Calculated properties

DFT (PBEsol) run on Pt-Cu-Al compound PtCuAl4 (I422), (100) facet, 12.2 Å thin film finished: density of electronic states g(E) within roughly 0.2 eV on either side of the Fermi level = 0.408 states/eV per atom
DFT (PBE) run on cobalt, (001)-oriented slab, ca. 14 Å thick finished: density of electronic states g(E) within roughly 0.2 eV on either side of the Fermi level = 1.133 states/eV per atom, spin polarisation in the vicinity of the Fermi level = -74.65 %, largest local spin magnetic moment μ_spin = 1.808 Bohr magnetons
r2SCAN meta-GGA run on D019 yttrium trialuminide(0001) (P63/mmc), 9.1 Å thin film finished: density of electronic states g(E) within roughly 0.2 eV on either side of the Fermi level = 0.625 states/eV per atom
DFT (PBE) run on CoSi2, (111) film, about 12 Å thick, with Ti for the outermost Si finished: density of electronic states g(E) within roughly 0.2 eV on either side of the Fermi level = 0.786 states/eV per atom
rev-vdW-DF2 run on rock-salt yttrium antimonide finished: density of electronic states g(E) within roughly 0.2 eV on either side of the Fermi level = 0.145 states/eV per atom
r2SCAN meta-GGA run on lithium cobalt arsenide (LiCoAs) (P4/nmm), (001) facet, 12.1 Å thin film finished: density of electronic states g(E) within roughly 0.2 eV on either side of the Fermi level = 0.745 states/eV per atom
r2SCAN+rVV10 run on W-Cr compound W4Cr (R-3m) finished: density of electronic states g(E) within roughly 0.2 eV on either side of the Fermi level = 0.473 states/eV per atom
DFT (PBE) run on ordered NiGe0.5Si0.5, (001)-oriented slab, thickness: approx. 12 Å, indexing: ordered cell, substitution: Ti for outermost Ge finished: density of electronic states g(E) within roughly 0.2 eV on either side of the Fermi level = 0.678 states/eV per atom
DFT (PBE) run on W3Ge2Si4(010) (C2/m), 6.9 Å thin film finished: density of electronic states g(E) within roughly 0.2 eV on either side of the Fermi level = 0.673 states/eV per atom
DFT-LDA run on zirconium nitride (Zr2N) (P42/mnm) finished: density of electronic states g(E) within roughly 0.2 eV on either side of the Fermi level = 0.528 states/eV per atom
DFT-LDA run on ordered TiSi0.5Ge0.5(100) (Pmn21), 7.3 Å thin film finished: density of electronic states g(E) within roughly 0.2 eV on either side of the Fermi level = 0.723 states/eV per atom
optB88-vdW run on 1T-tantalum diselenide, free-standing 2D crystal, 1L finished: density of electronic states g(E) within roughly 0.2 eV on either side of the Fermi level = 0.599 states/eV per atom